Calculated properties

| Formula | Symmetry | Functional | Screening parameter μ [Å⁻¹] |
|---|---|---|---|
| rhombohedral CsNdS$_2$ (cesium neodymium sulfide) | R-3m | a fit to the RPA's screening (on r2SCAN's bands) | 1.22 |
| rhombohedral ZnBe$_3$Te$_4$ (zinc beryllium telluride) | R3m | a fit to the RPA's screening (on r2SCAN's bands) | 1.20 |
| Si2As2H7 | P21/c | a fit to the RPA's screening (on r2SCAN's bands) | 1.12 |
| triclinic Li$_6$Ca$_3$MgP$_2$N$_8$ | P1 | a fit to the RPA's screening (on r2SCAN's bands) | 1.34 |